{"compound": "Sn₃S₄Te₂", "space_group": "P3m1", "method": "r²SCAN+rVV10", "remark": "doubtful: it includes the strain energy of another functional's geometry", "E_form [eV atom⁻¹]": -0.12}
{"compound": "Fe₆InSi", "space_group": "P6̄m2", "method": "r²SCAN-L", "atomic volume [Å³ per atom]": 12.6}
{"compound": "MgCd₂Sc₆In₃", "space_group": "C2/m", "method": "PBEsol", "calculated E_gap [eV]": 0.00}
{"compound": "RuF2Br2", "space_group": "Cmmm", "method": "HISS", "remark": "not the ground state", "calculated E_gap [eV]": 2.49}
{"compound": "Sr₂CuAuO₄", "space_group": "C2/m", "method": "PBEsol", "θD from elastic constants [K]": 299.1}
{"compound": "Ga₃Al₂N₄P", "space_group": "R3m", "method": "PET-OMAD-S (machine-learned potential)", "lowest optical phonon frequency at Γ (imaginary shown as negative) [cm^-1]": 71.11}
{"compound": "Kr", "space_group": "Fm-3m", "method": "HSE03", "calculated E_gap [eV]": 8.37, "measured": "Kr (solid, Fm-3m): band gap = 11.61 eV"}
{"compound": "Na₂CdBr₄", "space_group": "Cmmm", "system": "-2.25% uniaxial strain along [001]", "method": "r2SCAN", "threshold energy for strong absorption (10 per micrometer) [eV]": 4.744, "reflectance (589 nm) [%]": 9.005, "RI at 589 nm": 1.857, "extinction coefficient at 589 nm": 0.000, "RI at 193 nm": 2.305, "extinction coefficient at 193 nm": 0.397}